crystal & system & functional & result \\
\hline
gaseous Se(SiMe3)F⁺ & doublet, cation of: fluoro(trimethylsilyl)selenium & ωB97X-D3(BJ) & Hirshfeld charge q(Se) 0.55 e; Hirshfeld charge on the trimethylsilyl ligand 0.51 e; Hirshfeld charge q(F) -0.06 e; Hirshfeld ρ$_s$(Se) 0.84; Hirshfeld spin population on the trimethylsilyl ligand 0.06; Hirshfeld ρ$_s$(F) 0.10 \\
gaseous SeH(OtBu)⁻ & doublet, anion of: (tert-butoxo)hydridoselenium & ωB97X-D3(BJ) & Hirshfeld charge q(Se) -0.39 e; Hirshfeld net atomic charge of the lone H substituent at the central Se -0.01 e; q$_{Hirshfeld}$(OtBu) -0.60 e; Hirshfeld ρ$_s$(Se) 0.57; Hirshfeld spin density on the terminal H of the central Se atom 0.01; Hirshfeld spin density on the OtBu ligand 0.41 \\
gaseous SeI⁻ & singlet, anion of: selenium monoiodide & ωB97X-D3(BJ) & Hirshfeld charge q(Se) -0.66 e; Hirshfeld charge q(I) -0.34 e \\
gaseous SeH(tBu)⁺ & doublet, cation of: (tert-butyl)hydridoselenium & ωB97X-D3(BJ) & Hirshfeld charge q(Se) 0.54 e; Hirshfeld net atomic charge of the lone H substituent at the central Se 0.11 e; Hirshfeld charge of the tBu ligand 0.35 e; Hirshfeld ρ$_s$(Se) 0.89; Hirshfeld spin density on the terminal H of the central Se atom 0.02; Hirshfeld spin population on the tert-butyl ligand 0.09 \\
gaseous SeH(OMe)⁻ & doublet, anion of: hydrido(methoxo)selenium & ωB97X-D3(BJ) & Hirshfeld charge q(Se) -0.45 e; Hirshfeld net atomic charge of the lone H substituent at the central Se -0.01 e; Hirshfeld fragment charge of CH3O -0.54 e; Hirshfeld ρ$_s$(Se) 0.57; Hirshfeld spin density on the terminal H of the central Se atom 0.01; Hirshfeld spin population of the methoxide ligand 0.42 \\
gaseous SeF4⁺ & doublet, cation of: selenium tetrafluoride & ωB97X-D3(BJ) & Hirshfeld charge q(Se) 0.98 e; algebraically smallest Hirshfeld charge of an individual fluorine atom 0.00 e; highest q$_{Hirshfeld}$ among the F atoms 0.01 e; Hirshfeld ρ$_s$(Se) 0.36; lowest spin population on an individual fluorine atom from Hirshfeld analysis 0.03; highest fluorine atomic spin population (Hirshfeld) 0.29 \\
gaseous Se(OEt)2⁺ & doublet, cation of: diethoxoselenium & ωB97X-D3(BJ) & Hirshfeld charge q(Se) 0.66 e; least positive Hirshfeld charge on one ethoxo ligand 0.17 e; most positive Hirshfeld charge on one ethoxo ligand 0.18 e; Hirshfeld ρ$_s$(Se) 0.64; lowest Hirshfeld spin population on one ethoxo ligand 0.18; highest Hirshfeld spin population on one ethoxo ligand 0.19 \\
gaseous SeO2 & name: selenium dioxide & ωB97X-D3(BJ) & Hirshfeld charge q(Se) 0.61 e; Hirshfeld net atomic charge on each oxygen -0.31 e \\
gaseous SeEtCl⁺ & doublet, cation of: chloro(ethyl)selenium & ωB97X-D3(BJ) & Hirshfeld charge q(Se) 0.58 e; Hirshfeld charge on the ethyl group 0.26 e; Hirshfeld charge q(Cl) 0.17 e; Hirshfeld ρ$_s$(Se) 0.74; net Hirshfeld spin population (α − β) on CH2CH3 0.07; Hirshfeld ρ$_s$(Cl) 0.19 \\
gaseous SeF⁻ & singlet, anion of: selenium monofluoride & ωB97X-D3(BJ) & Hirshfeld charge q(Se) -0.68 e; Hirshfeld charge q(F) -0.32 e \\